Calculated properties

Q: What does DFT (r2SCAN) give for S at an asymmetric GB (Σ75, 52.2°, (3 4̄ 0)/(2 1̄1 10)) in RuAl (CsCl prototype) (minimum-energy arrangement found, solute density 3.0 atoms nm⁻²) (remark: not checked against measurements; the solute changed the boundary's structure; counted from an added atom in the bulk, though it's lower there on a host's site)?
A: The segregation energy from an interstitial site in bulk RuAl (negative if bound) (mean per solute atom) is -3.96 eV.